Computed values

At the r2SCAN meta-GGA level, interstitial H next to a vacancy of Zr in ZrSi2 (space group Cmcm) (remark: not checked against measurements) shows a formation energy relative to that of H's most stable site (extreme Zr-rich limit, where a native defect costs no energy) of 3.59 eV, a formation energy relative to that of H's most stable site (extreme Si-rich limit, where a native defect costs no energy) of 0.00 eV and a formation energy relative to that of H's most stable site (chemical potentials midway between their two extremes) of 1.24 eV.